Crystal & Method & Interfacial energy σ [J m⁻²] \\
\hline
SiGe(001) with a TiCr2 overlayer & r2SCAN & 0.09 \\
CdTe(110) with a V3B2 overlayer & r2SCAN & 2.13 \\
3C-SiC(001) with a ScP overlayer & r2SCAN & 2.11 \\
N-terminated diamond(001) with a PdTe overlayer & r2SCAN & 4.61 \\